Relaxed structures from a DFT study of an O vacancy near the interface of amorphous Al2O3 on ZnO(11-20)

They can include metastable forms and reference structures, such as a clean host or a free molecule. Learned potentials proposed many of the starting structures, and made any amorphous part.

A periodic cell (Al50O138Zn64, charge +2), relaxed in r2SCAN:
252
Lattice="11.2082 0 0 0 10.4233 0 0 0 24.4161" pbc="T T T"
Zn 7.528 2.732 0.237
O 7.582 4.722 0.531
O 3.95 7.184 0.512
O 9.788 1.772 0.601
Zn 3.838 5.185 0.589
O 7.573 10.093 0.574
Zn 9.57 10.257 0.637
O 1.883 4.637 0.748
O 3.808 2.106 0.815
Zn 1.893 2.643 0.769
Zn 2.002 7.935 0.788
Zn 7.643 7.999 0.828
O 2.008 9.835 0.806
Zn 3.752 0.099 0.93
O 9.471 7.318 0.859
Zn 9.33 5.299 1.026
O 6.754 2.14 2.126
O 4.76 4.676 2.248
Zn 6.662 5.244 2.154
Zn 1.039 0 2.349
Zn 6.734 0.172 2.293
Zn 10.379 2.548 2.288
O 6.685 7.234 2.337
Zn 4.827 7.838 2.255
O 4.889 9.83 2.337
O 1.068 1.988 2.361
Zn 4.894 2.708 2.373
O 10.418 4.545 2.42
O 1.117 7.204 2.436
O 10.384 9.802 2.385
Zn 1.05 5.255 2.457
Zn 10.479 7.85 2.465
Zn 7.606 2.651 3.831
O 3.916 1.984 3.913
O 9.457 1.983 3.923
O 7.564 4.627 3.858
Zn 3.888 5.247 3.921
O 3.905 7.224 3.896
O 7.589 9.823 3.906
Zn 9.46 0.007 3.991
Zn 2.039 2.589 3.955
O 2.037 4.569 3.989
Zn 9.438 5.198 4.022
O 9.464 7.176 4.014
Zn 7.6 7.835 3.962
Zn 2.04 7.855 4.028
O 2.026 9.822 3.988
Zn 3.903 10.42 3.959
O 1.061 1.957 5.545
O 6.689 1.973 5.471
Zn 4.824 2.602 5.54
Zn 10.403 2.578 5.536
O 4.799 4.583 5.548
Zn 6.669 5.205 5.503
Zn 4.811 7.808 5.55
O 10.405 4.558 5.613
Zn 1.063 5.192 5.577
O 1.07 7.169 5.614
O 6.676 7.183 5.584
Zn 10.406 7.794 5.621
O 4.816 9.783 5.582
O 10.393 9.774 5.616
Zn 1.055 10.404 5.582
Zn 6.684 10.414 5.557
O 3.87 1.948 7.139
Zn 2.004 2.571 7.14
Zn 7.604 2.558 7.103
O 7.591 4.541 7.134
O 9.465 1.923 7.152
O 2 4.547 7.191
Zn 3.867 5.181 7.172
Zn 9.457 5.16 7.224
O 9.466 7.138 7.238
O 3.871 7.16 7.177
Zn 2.002 7.782 7.223
Zn 7.599 7.78 7.202
O 1.992 9.755 7.202
O 7.587 9.756 7.204
Zn 3.865 10.389 7.187
Zn 9.457 10.37 7.243
O 6.674 1.898 8.729
Zn 4.829 2.574 8.724
Zn 6.657 5.158 8.734
O 1.052 1.911 8.751
Zn 10.39 2.518 8.756
O 4.785 4.553 8.822
Zn 1.028 5.161 8.764
Zn 4.804 7.776 8.786
Zn 10.388 7.755 8.844
O 4.784 9.749 8.822
Zn 6.664 10.339 8.845
Zn 1.019 10.356 8.783
O 10.38 4.499 8.866
O 1.053 7.138 8.864
O 6.674 7.136 8.854
O 10.357 9.729 8.91
O 3.911 1.96 10.348
Zn 7.597 2.479 10.321
Zn 2.061 2.575 10.264
O 7.579 4.469 10.344
O 9.458 1.823 10.369
O 1.964 4.552 10.382
Zn 3.849 5.152 10.447
O 3.887 7.134 10.425
Zn 7.616 7.737 10.449
Zn 2.036 7.752 10.421
O 1.977 9.712 10.394
Zn 3.852 10.399 10.423
Zn 9.44 5.08 10.482
O 9.476 7.059 10.468
O 7.537 9.698 10.517
Zn 9.423 10.25 10.582
O 1.142 1.881 11.916
Zn 10.467 2.439 11.892
Zn 6.615 5.088 11.935
O 6.654 1.825 12.01
Zn 4.783 2.59 12.004
Zn 1.069 5.11 12.034
Zn 4.806 7.784 12.037
Zn 1.016 10.308 11.963
Zn 10.4 7.536 12.125
O 4.706 9.753 12.075
O 10.425 4.4 12.213
O 4.752 4.591 12.161
O 6.671 7.068 12.207
O 10.427 9.526 12.234
O 1.133 7.115 12.287
Zn 6.648 10.171 12.282
O 7.782 4.163 13.182
O 2.339 4.307 13.247
O 3.558 1.722 13.259
O 9.242 1.652 13.297
Al 7.646 2.445 13.328
Al 2.022 2.592 13.348
O 2.397 9.529 13.335
O 9.24 6.491 13.352
O 3.708 6.911 13.416
O 8.052 9.181 13.383
Al 7.763 7.457 13.566
Al 2.183 7.727 13.596
Al 4.035 0.07 13.72
Al 9.365 4.752 13.677
Al 3.805 5.148 13.762
Al 9.67 9.713 13.987
O 0.584 2.646 14.361
O 5.646 10.223 14.376
O 11.201 0.188 14.504
Al 10.234 1.781 14.783
O 6.855 2.113 14.854
O 4.774 4.243 14.909
Al 1.569 9.977 14.907
O 9.584 3.727 15.148
O 1.514 8.2 15.213
O 10.009 8.381 15.159
O 7.465 7.042 15.26
Al 6.918 0.4 15.379
O 2.999 0.339 15.489
O 8.773 0.286 15.489
O 2.944 5.751 15.668
Al 6.014 3.341 15.774
O 2.541 2.866 16.043
Al 0.842 3.002 16.054
Al 8.895 7.451 16.199
O 6.937 4.719 16.33
O 5.218 7.831 16.314
Al 0.218 7.831 16.371
O 10.633 1.875 16.543
Al 3.597 4.238 16.492
Al 6.289 6.376 16.493
O 10.267 6.483 16.678
Al 3.696 6.9 16.761
Al 3.418 1.483 16.902
O 4.821 2.722 16.962
Al 9.671 3.378 16.965
O 6.485 0.208 17.062
Al 9.444 10.172 17.106
O 0.28 4.136 17.207
O 7.952 2.779 17.449
O 4.745 5.534 17.447
O 8.473 8.652 17.445
O 11.015 9.34 17.395
Al 5.143 9.199 17.572
O 1.283 6.984 17.695
O 4.049 0.098 17.907
Al 7.55 4.586 18.01
O 7.283 6.462 18.006
Al 11.11 5.764 18.145
Al 7.295 1.324 18.235
O 3.714 7.978 18.156
O 2.176 1.545 18.365
O 2.924 4.126 18.411
O 9.353 4.611 18.352
O 8.877 0.581 18.581
Al 7.574 7.995 18.847
Al 1.401 3.067 19.015
Al 4.585 4.512 18.965
Al 2.284 7.631 19.018
Al 11.106 8.888 19.127
O 6.133 9.033 19.088
Al 2.847 0.114 19.207
O 6.314 4.055 19.192
O 10.447 7.226 19.279
O 1.642 9.228 19.392
O 10.955 2.389 19.451
O 0.553 4.761 19.599
O 6.417 1.429 19.853
Al 10.055 3.913 19.925
Al 9.78 1.217 20.124
O 8.691 2.703 20.291
O 10.386 9.909 20.335
O 2.205 6.701 20.432
Al 5.764 10.244 20.388
O 8.037 7.682 20.494
Al 7.023 3.085 20.559
O 4.136 4.796 20.649
O 3.965 10.309 20.635
O 1.995 3.055 20.749
Al 2.228 4.889 20.678
Al 9.649 6.914 20.877
O 9.499 5.145 21.068
O 6.838 4.364 21.789
O 11.045 7.638 21.811
O 6.646 9.659 21.805
O 1.434 0.218 22.011
O 10.206 1.211 22.004
Al 5.234 5.086 22.029
Al 1.73 2.033 22.135
O 5.442 6.842 22.133
Al 1.61 7.142 22.137
Al 7.075 7.795 22.107
Al 10.939 9.979 22.062
O 1.814 5.321 22.35
Al 3.181 10.138 22.327
O 2.943 8.3 22.528
O 3.355 1.596 22.683
Al 8.629 4.925 22.673
O 8.57 6.852 22.707
O 8.759 3.232 23.1
Al 10.174 2.308 23.387
O 0.732 2.864 23.408
O 4.579 4.194 23.435
Al 4.583 7.936 23.408
O 10.245 9.258 23.523
O 6.147 1.599 23.584
Al 4.581 2.42 23.644
Al 10.284 7.406 23.615
O 4.54 9.823 23.573
Al 6.377 10.188 23.578
O 10.293 5.299 23.675
Al 0.847 5.076 23.774
O 6.415 8.253 23.786
O 0.896 6.987 23.937

A periodic cell (Al50O138Zn64, charge +2), relaxed in HSE06:
252
Lattice="11.2082 0 0 0 10.4233 0 0 0 24.4161" pbc="T T T"
Zn 7.517 2.726 0.236
O 3.955 7.178 0.497
O 9.71 1.772 0.588
O 7.563 4.669 0.617
Zn 3.837 5.176 0.592
O 7.553 10.069 0.574
Zn 9.546 10.246 0.614
O 1.875 4.64 0.728
O 3.791 2.09 0.822
Zn 1.881 2.644 0.781
O 9.466 7.301 0.821
Zn 1.998 7.918 0.757
Zn 7.63 7.968 0.806
O 2.008 9.817 0.801
Zn 3.749 0.082 0.916
Zn 9.325 5.274 0.948
O 6.732 2.111 2.164
Zn 6.652 5.225 2.202
Zn 4.831 7.825 2.247
Zn 6.723 0.151 2.289
Zn 10.363 2.54 2.267
O 4.746 4.665 2.258
O 6.688 7.225 2.337
O 4.875 9.815 2.332
Zn 1.037 10.409 2.336
O 1.05 1.977 2.365
Zn 4.883 2.696 2.369
O 10.41 4.541 2.376
Zn 1.041 5.248 2.436
O 1.116 7.199 2.419
Zn 10.471 7.835 2.427
O 10.38 9.79 2.356
Zn 7.615 2.637 3.835
O 3.909 1.977 3.922
O 9.47 1.974 3.925
O 7.585 4.613 3.885
Zn 3.88 5.239 3.92
O 3.91 7.218 3.9
O 7.602 9.811 3.901
Zn 2.032 2.581 3.952
O 2.029 4.564 3.975
Zn 9.457 5.187 3.992
O 9.484 7.169 4.005
Zn 2.042 7.846 4.007
Zn 7.615 7.823 3.955
O 2.026 9.815 3.98
Zn 3.903 10.412 3.952
Zn 9.472 10.418 3.971
O 6.707 1.966 5.493
Zn 4.842 2.594 5.529
Zn 10.42 2.573 5.531
O 4.82 4.577 5.535
Zn 6.691 5.2 5.514
Zn 4.832 7.802 5.543
Zn 6.703 10.406 5.546
O 1.08 1.955 5.564
O 10.426 4.556 5.596
Zn 1.083 5.188 5.574
O 1.093 7.167 5.617
O 6.699 7.18 5.593
Zn 10.425 7.788 5.609
O 4.833 9.777 5.57
O 10.411 9.77 5.604
Zn 1.072 10.4 5.578
O 3.9 1.944 7.144
Zn 2.035 2.567 7.149
Zn 7.644 2.556 7.105
O 7.636 4.54 7.132
Zn 3.898 5.183 7.149
O 9.507 1.926 7.173
O 2.034 4.547 7.189
Zn 9.5 5.161 7.212
O 3.904 7.162 7.19
Zn 2.033 7.783 7.216
Zn 7.636 7.779 7.201
O 2.018 9.757 7.202
O 7.623 9.754 7.188
Zn 3.893 10.384 7.173
Zn 9.491 10.368 7.236
O 9.506 7.142 7.254
Zn 4.88 2.566 8.709
Zn 6.718 5.159 8.73
O 1.106 1.921 8.789
O 6.728 1.908 8.753
Zn 10.441 2.523 8.768
O 4.846 4.548 8.782
Zn 1.083 5.164 8.768
Zn 4.852 7.773 8.792
O 4.83 9.744 8.801
Zn 6.71 10.345 8.824
Zn 1.06 10.363 8.787
O 10.439 4.509 8.858
O 1.102 7.141 8.879
O 6.723 7.135 8.872
Zn 10.435 7.763 8.857
O 10.403 9.737 8.906
O 3.966 1.952 10.341
Zn 7.682 2.487 10.33
Zn 2.117 2.574 10.302
O 7.681 4.479 10.318
O 9.539 1.833 10.41
O 2.026 4.554 10.395
Zn 3.907 5.156 10.372
Zn 2.079 7.762 10.43
O 2.027 9.72 10.398
Zn 3.904 10.386 10.396
Zn 9.531 5.123 10.47
O 3.93 7.133 10.452
O 9.556 7.097 10.522
Zn 7.685 7.749 10.454
O 7.599 9.701 10.472
Zn 9.485 10.249 10.593
Zn 10.517 2.448 11.934
Zn 6.766 5.097 11.918
O 6.794 1.785 12.03
O 1.199 1.903 12.001
Zn 4.922 2.502 11.966
O 4.902 4.533 12.029
Zn 1.156 5.128 12.049
O 4.75 9.751 12.048
Zn 1.11 10.322 11.983
Zn 4.851 7.785 12.067
O 10.505 4.425 12.217
O 6.707 7.065 12.233
Zn 10.432 7.617 12.223
Zn 6.707 10.153 12.248
O 1.186 7.121 12.344
O 10.527 9.609 12.258
O 7.869 4.091 13.143
O 3.656 1.729 13.244
O 2.49 4.305 13.229
O 8.173 9.196 13.228
O 9.402 1.625 13.439
Al 7.765 2.381 13.387
Al 2.128 2.592 13.377
O 9.235 6.496 13.373
O 2.477 9.518 13.355
Al 4.05 5.052 13.532
O 3.766 6.824 13.463
Al 9.401 4.773 13.636
Al 7.807 7.527 13.567
Al 2.272 7.721 13.62
Al 4.096 0.068 13.716
Al 9.696 9.89 13.993
O 5.682 10.109 14.332
O 0.776 2.962 14.484
O 0.123 0.342 14.559
O 6.871 2.031 14.834
Al 10.528 1.997 14.848
O 4.92 4.297 14.852
Al 1.653 10.014 14.926
O 10.145 8.44 15.044
O 9.633 3.774 15.089
O 7.465 7.282 15.293
O 1.634 8.22 15.251
Al 6.875 0.307 15.401
O 8.63 0.018 15.473
O 3.061 0.424 15.453
Al 1.392 4.088 15.767
O 2.63 5.463 15.808
Al 6.321 3.241 15.973
O 2.618 2.953 16.18
Al 8.947 7.696 16.175
Al 3.908 4.148 16.31
O 6.925 4.872 16.282
O 4.958 7.735 16.295
Al 0.238 7.954 16.328
Al 6.254 6.509 16.434
O 10.201 1.749 16.576
O 10.282 6.644 16.686
Al 3.39 1.5 16.936
O 4.881 2.701 16.944
Al 9.766 3.45 16.872
Al 3.4 6.764 16.905
O 0.214 4.282 17.006
Al 9.499 0.058 17.075
O 6.357 0.167 17.06
O 7.592 2.806 17.321
O 11.039 9.452 17.346
O 4.579 5.435 17.443
O 8.566 8.746 17.536
O 1.422 7 17.625
Al 5.007 9.097 17.618
O 3.932 0.024 17.884
Al 7.463 4.697 17.985
O 7.14 6.566 18.015
Al 11.131 5.832 18.099
Al 7.14 1.312 18.212
O 9.247 4.56 18.234
O 3.734 7.867 18.304
O 2.21 1.582 18.442
O 8.75 0.673 18.601
O 2.788 4.199 18.825
Al 7.564 8.086 18.834
Al 4.511 4.551 19.047
Al 1.353 3.032 19.101
Al 2.246 7.661 19.102
Al 11.051 8.97 19.068
O 6.088 9.068 19.097
Al 2.814 0.127 19.24
O 6.262 4.142 19.194
O 10.538 7.267 19.239
O 10.877 2.384 19.361
O 1.594 9.253 19.394
O 0.417 4.743 19.491
Al 9.995 3.932 19.826
O 6.326 1.474 19.858
Al 9.704 1.256 20.107
O 8.642 2.751 20.271
O 10.33 9.948 20.301
O 2.145 6.653 20.438
Al 5.729 10.264 20.402
Al 6.976 3.13 20.518
O 8.067 7.734 20.466
Al 2.285 4.826 20.644
O 3.932 10.31 20.649
O 4.176 4.78 20.762
Al 9.671 6.947 20.814
O 1.817 3.032 20.85
O 9.455 5.187 20.96
O 6.86 4.377 21.786
O 11.031 7.647 21.79
O 6.632 9.67 21.796
O 1.399 0.181 22.034
O 10.192 1.232 21.983
Al 10.896 9.979 22.031
Al 5.273 5.085 22.095
O 5.458 6.842 22.135
Al 1.596 7.106 22.128
Al 7.079 7.805 22.082
Al 1.665 1.986 22.203
O 1.814 5.291 22.331
Al 3.151 10.116 22.338
O 2.938 8.274 22.509
Al 8.64 4.931 22.563
O 3.312 1.576 22.708
O 8.548 6.838 22.676
O 8.763 3.272 23.088
Al 10.141 2.31 23.385
Al 4.583 7.928 23.39
O 0.696 2.822 23.478
O 4.619 4.17 23.478
O 10.199 9.253 23.485
O 6.128 1.58 23.599
O 10.294 5.31 23.603
Al 10.266 7.395 23.572
O 4.526 9.806 23.56
Al 6.365 10.175 23.575
Al 4.561 2.396 23.653
Al 0.844 5.07 23.747
O 6.415 8.258 23.764
O 0.884 6.98 23.908

A periodic cell (Al50O138Zn64, charge +1, net moment 1 μB), relaxed in HSE06:
252
Lattice="11.2082 0 0 0 10.4233 0 0 0 24.4161" pbc="T T T"
Zn 7.563 2.699 0.249
O 3.964 7.17 0.51
O 9.637 1.745 0.582
Zn 3.849 5.164 0.62
O 7.564 10.046 0.608
Zn 9.552 10.208 0.583
O 7.572 4.589 0.737
O 3.787 2.086 0.835
Zn 1.864 2.623 0.786
O 1.876 4.641 0.771
O 9.48 7.29 0.823
Zn 2.02 7.935 0.789
Zn 7.64 7.933 0.83
O 2.015 9.83 0.819
Zn 3.762 0.08 0.926
Zn 9.323 5.252 0.894
O 6.701 2.083 2.211
Zn 10.334 2.535 2.246
Zn 6.718 0.135 2.304
O 4.726 4.658 2.305
Zn 6.64 5.2 2.263
Zn 4.83 7.812 2.266
O 10.382 9.78 2.339
Zn 1.03 10.417 2.347
O 1.025 1.983 2.385
Zn 4.868 2.689 2.394
O 10.4 4.536 2.364
O 1.122 7.19 2.43
O 6.682 7.203 2.359
Zn 10.475 7.824 2.421
O 4.867 9.8 2.351
Zn 1.027 5.235 2.477
O 3.882 1.978 3.948
O 9.456 1.971 3.918
Zn 7.596 2.63 3.855
O 7.573 4.603 3.943
O 3.898 7.216 3.916
O 7.6 9.796 3.91
Zn 9.465 10.415 3.947
Zn 2.006 2.583 3.973
O 2.008 4.565 4.021
Zn 3.859 5.239 3.961
Zn 9.445 5.179 3.98
O 9.479 7.162 3.995
Zn 2.031 7.845 4.026
Zn 7.61 7.812 3.971
O 2.011 9.815 3.989
Zn 3.887 10.414 3.958
O 6.679 1.968 5.511
Zn 10.399 2.577 5.527
Zn 6.684 10.41 5.535
O 1.059 1.96 5.589
Zn 4.816 2.598 5.558
O 4.79 4.581 5.582
O 10.404 4.557 5.596
Zn 1.059 5.191 5.622
Zn 6.662 5.203 5.551
O 1.079 7.17 5.63
O 6.679 7.181 5.601
Zn 4.815 7.806 5.56
Zn 10.412 7.79 5.599
O 4.816 9.782 5.574
O 10.4 9.771 5.58
Zn 1.057 10.405 5.587
Zn 7.613 2.566 7.122
O 9.478 1.935 7.164
O 3.874 1.958 7.176
Zn 2.007 2.579 7.179
O 7.603 4.547 7.168
O 1.998 4.557 7.245
Zn 3.863 5.189 7.201
Zn 9.471 5.165 7.21
O 9.482 7.145 7.23
O 3.882 7.167 7.197
Zn 2.013 7.788 7.239
Zn 7.615 7.786 7.21
O 2.002 9.764 7.204
O 7.611 9.76 7.161
Zn 3.87 10.397 7.171
Zn 9.476 10.377 7.205
O 1.079 1.941 8.815
O 6.688 1.927 8.761
Zn 10.412 2.534 8.762
Zn 4.833 2.578 8.763
O 10.406 4.515 8.849
O 4.783 4.559 8.849
Zn 6.654 5.171 8.751
Zn 4.818 7.786 8.807
Zn 10.428 7.766 8.822
O 10.406 9.74 8.845
O 4.809 9.76 8.788
Zn 1.058 10.379 8.803
Zn 6.683 10.365 8.778
Zn 1.061 5.16 8.852
O 1.09 7.139 8.89
O 6.686 7.145 8.861
Zn 7.631 2.533 10.343
O 9.487 1.854 10.39
O 3.927 1.965 10.398
Zn 2.07 2.566 10.362
O 7.593 4.519 10.352
O 1.998 9.736 10.399
O 7.632 9.689 10.364
Zn 3.861 10.396 10.379
O 1.972 4.55 10.508
Zn 9.467 5.114 10.451
Zn 3.853 5.167 10.47
O 3.913 7.143 10.451
O 9.52 7.093 10.455
Zn 7.647 7.73 10.457
Zn 2.055 7.776 10.463
Zn 9.501 10.271 10.515
Zn 10.502 2.4 11.925
O 1.174 1.839 12.022
O 6.71 1.811 12.008
Zn 6.632 5.118 11.97
O 4.849 9.754 11.957
Zn 4.828 2.545 12.064
O 10.45 4.383 12.138
Zn 10.421 7.639 12.106
Zn 4.826 7.767 12.089
Zn 1.136 10.244 12.111
Zn 6.739 10.207 12.055
O 4.759 4.555 12.169
Zn 1.109 5.125 12.185
O 10.467 9.631 12.181
O 6.696 7.093 12.259
O 1.168 7.153 12.291
O 7.791 4.081 13.102
O 9.175 6.492 13.249
O 8.035 9.3 13.192
O 2.587 9.464 13.218
O 3.623 1.641 13.328
O 9.282 1.576 13.401
Al 7.669 2.38 13.388
O 3.72 6.836 13.443
Al 2.063 2.42 13.474
O 2.365 4.223 13.478
Al 9.344 4.774 13.52
Al 4.082 10.363 13.545
Al 7.822 7.602 13.59
Al 2.26 7.806 13.611
Al 3.92 5.084 13.769
Al 9.583 9.977 13.878
O 0.67 2.858 14.45
O 5.476 10.022 14.482
O 11.099 0.31 14.582
O 9.959 8.38 14.739
O 6.811 1.957 14.832
Al 10.41 1.99 14.804
O 4.901 4.133 14.884
O 9.553 3.79 14.957
Al 11.158 7.124 15.124
O 1.372 8.178 15.131
O 7.538 7.403 15.343
Al 6.773 0.234 15.408
Al 1.466 4.223 15.405
O 8.561 10.345 15.537
O 2.867 5.527 15.63
Al 1.005 9.933 15.716
O 2.451 0.414 15.776
Al 6.189 3.195 15.95
O 2.482 3.055 16.228
O 6.863 4.873 16.239
Al 9.001 7.973 16.226
Al 3.871 4.105 16.376
Al 6.379 6.563 16.44
O 5.008 7.688 16.363
O 10.097 1.925 16.546
O 0.271 4.581 16.641
O 10.287 6.771 16.592
Al 9.938 3.69 16.684
O 4.745 2.611 16.949
Al 3.19 1.501 16.973
Al 3.497 6.731 17
O 6.354 0.062 17.095
Al 9.468 0.284 17.089
O 11.084 9.809 17.193
O 7.315 2.765 17.338
O 4.54 5.339 17.54
O 1.77 6.786 17.68
O 8.732 8.814 17.718
Al 5.04 9.107 17.674
O 3.952 0.04 17.901
Al 7.416 4.587 17.918
Al 0.177 5.963 17.917
O 7.201 6.572 18.029
O 9.188 4.464 18.091
Al 7.032 1.286 18.232
O 3.881 7.869 18.434
O 8.697 0.783 18.614
O 2.209 1.591 18.581
Al 11.098 9.064 18.84
Al 7.615 8.079 18.884
O 2.83 4.153 19.026
Al 4.543 4.515 19.128
O 10.734 7.325 19.097
Al 2.339 7.615 19.137
Al 1.367 3.058 19.205
O 6.287 4.16 19.249
O 0.369 4.712 19.214
O 6.164 9.081 19.163
Al 2.855 0.096 19.254
O 1.634 9.218 19.285
O 10.907 2.373 19.392
Al 9.994 3.949 19.674
O 6.321 1.475 19.928
Al 9.71 1.276 20.102
O 10.395 9.958 20.188
O 8.677 2.801 20.286
Al 7.01 3.134 20.53
O 2.174 6.61 20.493
O 8.198 7.726 20.496
Al 5.764 10.251 20.456
Al 9.851 6.971 20.625
O 3.964 10.279 20.68
Al 2.447 4.806 20.791
O 4.277 4.74 20.872
O 9.558 5.236 20.867
O 1.724 3.119 20.984
O 6.948 4.385 21.808
O 11.071 7.659 21.754
O 6.685 9.649 21.839
Al 10.899 9.924 21.948
O 1.416 0.149 22.008
O 10.155 1.169 21.971
Al 1.64 7.128 22.146
Al 7.146 7.785 22.115
Al 1.663 1.945 22.237
Al 5.379 5.081 22.176
O 5.51 6.838 22.16
Al 3.178 10.11 22.345
Al 8.729 4.944 22.459
O 1.938 5.329 22.451
O 2.98 8.277 22.524
O 3.333 1.571 22.711
O 8.525 6.78 22.763
O 8.849 3.327 23.104
Al 10.145 2.254 23.377
Al 4.617 7.922 23.407
O 10.172 9.232 23.428
O 0.698 2.664 23.549
O 4.694 4.158 23.541
Al 10.237 7.383 23.542
O 6.155 1.567 23.629
O 10.361 5.344 23.582
O 4.55 9.807 23.582
Al 6.392 10.157 23.606
Al 4.585 2.382 23.676
Al 0.893 5.19 23.816
O 6.428 8.248 23.799
O 0.891 7.052 23.915
